Computed values

Task: estimate the MACE-MPA-0 (machine-learned potential) result for Ge2ZrSiO6 (space group Amm2).
Answer: heat of formation -2.26 eV per atom

Task: estimate the rev-vdW-DF2 result for Bi2Te3-type In2Te3 (space group R-3m).
Answer: density of states at the Fermi level 0.247 states/eV per atom